Simulation summary

With rVV10, we obtain for hafnium-site vanadium in HfCl$_{2}$Br$_{2}$ (P2/c) (1 in 6) a net magnetic moment of the simulation cell (spin only) of 1 μ_B and a largest local magnetic moment (spin contribution) of 0.986 μ_B.